Calculated properties

Crystal  Case  Functional  Remark  Result
β-ZrF4(100) with one ZrF4 adunit  reaction Zr* + PMe3(g) → Zr(PMe3)* at the added Zr atom (originally bonded to 6 F), lateral cell area of 1.54 nm²  ωB97M-V//r2SCAN+rVV10  not checked against measurements; a state may be metastable  reaction energy of the ligand's uptake -1.39 eV
amorphous multicomponent oxide with In, Ga and Zn cations in a mole ratio of 1:3:6  O atom (neighbours Ga at 1.94 Å (which has 3 O), Zn at 2.00 Å (4 O), Zn at 2.01 Å (4 O), In at 2.25 Å (6 O); 2.6 Å from the defect) at an O vacancy (charge +1; the missing O was bonded to 1 Ga and 3 Zn; nearest metals Ga at 1.7 Å, Zn at 2.1 Å, Zn at 2.4 Å, Zn at 2.7 Å and Zn at 3.3 Å)  r2SCAN  a learned potential made the glass; this form is never the stable one in HSE06  net s spin on the atom (in its PAW sphere) 0.013 electrons; net p spin on the atom (in its PAW sphere) 0.067 electrons
amorphous multicomponent oxide with In, Ga and Zn cations in a mole ratio of 1:1:4  O atom (bonded to 1 In, 1 Ga and 1 Zn; 1.95 Å from the defect) at interstitial H (charge -1; as a hydroxyl; nearest metals Zn at 2.4 Å, Zn at 2.5 Å, Ga at 2.5 Å, Ga at 2.8 Å and In at 3.2 Å)  HSE06 on r2SCAN geometries  such values missed their lab check; a learned potential made the glass; it may ionize in a larger cell; metals trap two of the electrons, and in HSE06 such forms are almost never as stable as charge +1; includes a lasting rearrangement of the glass  quadrupole coupling C_Q of ¹⁷O 5.32 MHz
CHF3 adsorbed on TiN(111) with a full monolayer of NH at the next N lattice sites  coverage 1.08 × 10¹⁴ cm⁻², molecular state  r2SCAN+rVV10  an idealized termination  shortest nonbonded distance from adsorbate H to surface Ti 3.26 Å; largest change in C-F bond length on adsorption 0.007 Å; largest change in C-H bond length on adsorption 0.001 Å